DFT results

Q: What does HSE give for a (100) film of Sc4FeCo3 (about 9 Å thick ({110} on the underlying cubic axes), with Ru for the outermost Co)?
A: The net magnetization is 0.35 μB/atom.

Q: What does HSE give for a (110) film of MgCu5 (about 10 Å thick ({311} on the underlying cubic axes), with Pd for the outermost Cu)?
A: The calculated energy gap is 0.00 eV.